1. the reaction H2O* → OH* + H* on Si-terminated CoSi2(111): RPBE//rev-vdW-DF2 reaction barrier measured from the adsorbed reactant 0.47 eV, transition-state energy relative to the gas-phase reactant 0.45 eV
2. surface reaction cyclo[CH₂CH₂CH₂CH₂CH₂CH₂](ads) → cyclo[CH₂CH₂CH₂CH₂CH₂CH](ads) + H(ads) on Mo(321): r2SCAN+rVV10//rev-vdW-DF2 (remark: the same calculation in rev-vdW-DF2 missed its lab check) reaction barrier measured from the adsorbed reactant 0.56 eV, transition-state energy relative to the gas-phase reactant -0.29 eV
3. the reaction CH3CH* → CH3* + CH* on Ru(0001): optB88-vdW//rev-vdW-DF2 (remark: the same calculation in rev-vdW-DF2 missed its lab check) reaction barrier measured from the adsorbed reactant 0.92 eV
4. SiCl₂(ads) → SiCl(ads) + Cl(ads) on C54-TiSi₂(131) (Si/Ti termination, a < b < c): RPBE//rev-vdW-DF2 reaction barrier measured from the adsorbed reactant 0.01 eV, transition-state energy relative to the gas-phase reactant -2.52 eV
5. SiCl₃OH(a) → SiCl₃(a) + OH(a) at the Si-terminated Mo₃Si(110) surface: rev-vdW-DF2 (remark: this method missed its lab check; the barrier may be too low, as DFT didn't follow the whole path; DFT didn't follow the whole path) reaction barrier measured from the adsorbed reactant 0.27 eV, transition-state energy relative to the gas-phase reactant -0.31 eV
6. splitting of chemisorbed OSiO into adsorbed SiO and an oxygen adatom on Al-terminated θ-CuAl₂(001): rev-vdW-DF2 (remark: this method missed its lab check; the surface itself rearranges) reaction barrier measured from the adsorbed reactant 0.66 eV
7. dissociation of adsorbed W(CO)₅ into adsorbed W(CO)₄ and CO on the Si-terminated (112) surface of tetragonal WSi₂: rev-vdW-DF2 (remark: this method missed its lab check) reaction barrier measured from the adsorbed reactant 0.65 eV
8. *CH₃O → *CH₃ + *O on the Ni/Si-terminated NiSi(111) facet: RPBE//rev-vdW-DF2 reaction barrier measured from the adsorbed reactant 1.65 eV
9. the reaction SiHF3* → SiHF2* + F* on Co/Si-terminated CoSi(100): RPBE//rev-vdW-DF2 reaction barrier measured from the adsorbed reactant 0.76 eV, transition-state energy relative to the gas-phase reactant 0.16 eV
10. Al(CH₃)F₂* → Al(CH₃)F* + F* on the Al-terminated Al₃Ta(110) surface: r2SCAN+rVV10//rev-vdW-DF2 (remark: the same calculation in rev-vdW-DF2 missed its lab check; the top lies below the separated reactants or products) reaction barrier measured from the adsorbed reactant 0.75 eV, transition-state energy relative to the gas-phase reactant -1.63 eV
11. *SiHCH₃ → *SiCH₃ + *H on t-MoSi₂(112) (tetragonal phase, Si-terminated): RPBE//rev-vdW-DF2 reaction barrier measured from the adsorbed reactant 0.59 eV
12. bond scission of adsorbed CCHCHCO that gives CCCHCO* and H* on tungsten (110): r2SCAN+rVV10//rev-vdW-DF2 (remark: the same calculation in rev-vdW-DF2 missed its lab check) reaction barrier measured from the adsorbed reactant 1.24 eV
13. CH₃NH₂* dissociation into CH₃NH* + H* on ScSi(010) (Sc/Si termination, c < a < b setting): optB88-vdW//rev-vdW-DF2 (remark: the same calculation in rev-vdW-DF2 missed its lab check; the program warned about an electronic state) reaction barrier measured from the adsorbed reactant 1.01 eV
14. elementary step Al(CH₂CHCH₂)I* → AlI* + CH₂CHCH₂* on NiAl(110) with mixed Al/Ni termination: rev-vdW-DF2 (remark: this method missed its lab check; the saddle has no imaginary mode on a rigid slab) reaction barrier measured from the adsorbed reactant 0.43 eV
15. reaction Mo((CH3)3CN)2(N(CH3)2)(NH3)* → Mo((CH3)3CN)2(N(CH3)2)* + NH3* on Mo/N-terminated β-Mo2N(001): r2SCAN+rVV10//rev-vdW-DF2 (remark: the same calculation in rev-vdW-DF2 missed its lab check; the program warned about an electronic state; the barrier may be too low, as DFT didn't follow the whole path) reaction barrier measured from the adsorbed reactant 0.09 eV
16. the reaction NH2NH* → NHNH* + H* on Rh(211): RPBE//rev-vdW-DF2 reaction barrier measured from the adsorbed reactant 1.18 eV